Computed values

When the platinum(110) [Fm-3m]/barium titanate (110) [P4mm] interface, coincidence cell 2 is calculated with r2SCAN+rVV10 (remark: this method failed a lab check: work of separation), the W_sep is 1.57 J/m^2.
We ran r2SCAN+rVV10 with HSE06 band edges on the xenon tetrafluoride (10-2) [P2₁/c]/copper gallium diselenide (110) [I-42d] heterojunction and found that its Ev(XeF₄) - Ev(CuGaSe₂) is -1.92 eV and its Ec(XeF₄) - Ec(CuGaSe₂) is 1.36 eV.
When Ru₂Si/cadmium selenide (10-10) is calculated with r2SCAN with HSE06 band edges (remark: this method failed a lab check: a barrier's change between two contacts on one III–V crystal; this method failed a lab check: a barrier's change between two nitrides or other such compounds on Si or Ge), the n-SBH is 0.134 eV and the p-SBH is 1.28 eV.
We ran r2SCAN+rVV10 on the yttrium disilicide (10-10) [P6/mmm]/titanium aluminide (110) [P4/mmm] interface and found that its W_sep is 3.38 J/m^2, its shortest interatomic distance across the interface is 2.59 Å and its ΔΦ (YSi₂ relative to TiAl) is 0.371 eV.
We ran r2SCAN+rVV10 on the lead telluride (110) [Fm-3m]/lead titanate (100) [P4mm] interface and found that its W_sep is 0.575 J/m^2, its shortest interatomic distance across the interface is 2.46 Å and its interfacial dipole energy is 0.481 eV.
When Al₀.₈P₀.₂O₁.₇ on gallium nitride is calculated with r2SCAN with hybrid band edges (remark: a learned potential made the glass), the Ev(GaN) - Ev(Al₀.₈P₀.₂O₁.₇) is 1.55 eV.
When LaOBr on MoSTe is calculated with r2SCAN+rVV10 with HSE06 band edges, the Ec(LaOBr) - Ec(MoSTe) is 0.855 eV.
We ran r2SCAN+rVV10 on the lutetium nitride (100) [Fm-3m]/titanium dioxide (100) [P4₂/mnm] interface and found that its W_sep is 0.708 J/m^2, its shortest interatomic distance across the interface is 2.37 Å and its interfacial dipole energy is -1.43 eV.
When Immm Na2PtO2(001) on R-3m RbPrSe2(0001), fit 3 is calculated with r2SCAN+rVV10, the W_sep is 0.554 J/m^2, the shortest interatomic distance across the interface is 2.58 Å and the interfacial dipole energy is 1.65 eV.
We ran r2SCAN+rVV10 with HSE06 band edges on R-3c AlF3(10-11) on P4/mmm Ca3BN3(110) and found that its Ev(AlF₃) - Ev(Ca₃BN₃) is -6.00 eV and its Ec(AlF₃) - Ec(Ca₃BN₃) is 3.46 eV.
When yttrium monosilicide/aluminum phosphide (110) is calculated with r2SCAN with HSE06 band edges (remark: this method failed a lab check: a barrier's change between two contacts on one III–V crystal; this method failed a lab check: a barrier's change between two nitrides or other such compounds on Si or Ge), the n-SBH is 0.632 eV and the p-SBH is 1.63 eV.
When P4/nmm LaSF(001) on P3121 Te(10-10) is calculated with r2SCAN+rVV10 with HSE06 band edges, the Ev(LaSF) - Ev(Te) is -1.93 eV and the Ec(LaSF) - Ec(Te) is 0.0152 eV.